DFT results

Formula	Symmetry	Method	Remark	Result
C13H13ClN2O2	P21	r2SCAN+rVV10	-	energy above hull 191 meV/atom; cohesive energy 4.97 eV/atom; density 1.50 g/cm³
SrVF5	C2/c	r2SCAN+U	-	mean electron mass 43.00 m_e
Lu2GeO5	C2/c	r²SCAN	-	field gradient Vzz (Ge) 4.17 ×10²¹ V/m²; field gradient's asymmetry (Ge) 0.61; quadrupole coupling size (Ge) 19.8 MHz; highest NQR line (Ge) 3.19 MHz
Ba2ZnGeN	P21/m	r2SCAN+rVV10	-	electrons per atom (filled shells, Ba 5p) 6.0; band centre from the Fermi level (filled shells, Ba 5p) -12.84 eV; electrons per atom (filled shells, Zn 3d) 9.9; band centre from the Fermi level (filled shells, Zn 3d) -6.84 eV; electrons per atom (filled shells, Ge 4s) 1.8; band centre from the Fermi level (filled shells, Ge 4s) -7.61 eV
Rb2HfI4Br2	I4/mmm	r2SCAN+rVV10	-	field gradient Vzz (Br) 11.1 ×10²¹ V/m²; field gradient's asymmetry (Br) 0.00; quadrupole coupling size (Br) 82.6 MHz; highest NQR line (Br) 41.3 MHz
Yb2S3 (diytterbium trisulfide)	Pnma	r²SCAN	-	energy of formation -2.01 eV/atom
SrZnAsCl	R-3m	r2SCAN+rVV10	-	mean Bader charge (Sr) 1.52 e; mean Bader charge (Zn) 0.56 e; mean Bader charge (As) -1.27 e; mean Bader charge (Cl) -0.82 e
Ca4PtZn3	Pmm2	r²SCAN	-	interband ε2 (3 eV) 4.7; interband ε2 (5 eV) 3.6
LaMgAg2	Amm2	r²SCAN	-	plasma frequency 4.15 eV; rms Fermi velocity 4.46 ×10⁵ m/s; resistivity times mean free path 14.0 ×10⁻¹⁶ Ω m²; lowest plasma frequency 2.91 eV; highest plasma frequency 4.74 eV; resistivity times mean free path along best axis 11.6 ×10⁻¹⁶ Ω m²
MgSbS2Cl	C2/m	r²SCAN	-	r2SCAN gap without the coupling 2.32 eV
YPdAl2	Cmcm	r²SCAN	-	colour CIELAB (L*) 79; colour CIELAB (a*) 2; colour CIELAB (b*) 1; colour CIELAB (C*) 2
Ni2PuO6	Pnnm	r2SCAN+U	-	mean Bader charge (Ni) 1.44 e; mean Bader charge (Pu) 2.72 e; mean Bader charge (O) -0.93 e
Rb2GdDyO4	P-3m1	HSE	4f levels left out	computed least direct gap 5.19 eV
LaCl2F	C2/c	r²SCAN	-	electron density of states mass 22 m_e; effective density of conduction states at 300 K 2.6e+21 per cm³; distance to the next conduction band 0.00 eV; hole mass 2.7 m_e; hole density of states mass 6.9 m_e; effective density of valence states at 300 K 4.5e+20 per cm³
ordered AgTe0.5Se0.5	Cm	r2SCAN+rVV10	-	plasma frequency 2.11 eV; rms Fermi velocity 4.85 ×10⁵ m/s; resistivity times mean free path 55.3 ×10⁻¹⁶ Ω m²; lowest plasma frequency 1.53 eV; highest plasma frequency 2.66 eV; resistivity times mean free path along best axis 38.8 ×10⁻¹⁶ Ω m²
LaHfNbIr2	I-4m2	r²SCAN	-	wavelength (dip in reflectance) 420 nm; reflectance (dip in reflectance) 40 %
LaPd6Sn	P4/mmm	r²SCAN	-	permittivity at 633 nm (ε1) -2.0; permittivity at 633 nm (ε2) 25
TcAlGe	I4mm	r²SCAN	-	electron density of states mass 1.2 m_e; effective density of conduction states at 300 K 3.5e+19 per cm³; distance to the next conduction band 1.83 eV; hole mass 0.56 m_e; hole density of states mass 1.7 m_e; effective density of valence states at 300 K 5.4e+19 per cm³
Li3PuCl7	Cm	HSE	-	computed band gap 2.23 eV
Y3Ir8In	R3m	r²SCAN	-	resistivity times mean free path along worst axis 15.7 ×10⁻¹⁶ Ω m²
Sn6As2TeSe3	C2/m	r2SCAN+rVV10	-	mean Bader charge (Sn) 0.81 e; mean Bader charge (As) -0.84 e; mean Bader charge (Te) -0.65 e; mean Bader charge (Se) -0.85 e
Fr2KRhF6	Fm-3m	r²SCAN	-	mean electron mass 3.90 m_e
Nd2Ti4O11	C2/c	HSE	4f levels left out	computed band gap 4.89 eV
Cu3Al	Pmmm	r²SCAN	-	reflectance (450 nm) 53 %; reflectance (550 nm) 61 %; reflectance (633 nm) 84 %; reflectance (650 nm) 85 %